Calculated properties

Task: estimate the SCAN result for triclinic ScInGa₂N₄ in P1 (remark: doubtful: it includes the strain energy of another functional's geometry).
Answer: formation energy referenced to the Cm phases of InGaN₂ and ScGaN₂ 4.010 meV per atom